First-principles data

| compound | symmetry | case | method | remark | result |
|---|---|---|---|---|---|
| calcium copper phosphide CaCuP | #194 | (11$\bar{2}$0) surface plane, film thickness 4.0 Å | r²SCAN | doubtful: it includes the strain energy of another functional's geometry | surface energy per unit area 1.14 J/m² |
| Sb$_{4}$SeTe$_{5}$ (010) surface | #8 | film thickness 6.3 Å | GGA-PBE | - | average nearest-neighbour interatomic distance 2.792 Å; extent of the slab's atomic coordinates along the surface normal 6.270 Å; separation of the closest pair of atoms 2.527 Å |
| zirconium titanium oxide ZrTi$_{3}$O$_{8}$ | #65 | (100) surface plane, film thickness 9.7 Å | DFT-LDA | - | electron affinity 6.06 eV |
| Y$_{2}$Sc$_{2}$InGaN$_{6}$ | #5 | - | DFT-LDA | doubtful: it includes the strain energy of another functional's geometry | formation energy referenced to the Imm2 phases of YScInN$_{3}$ and YScGaN$_{3}$ 2.807 meV per atom |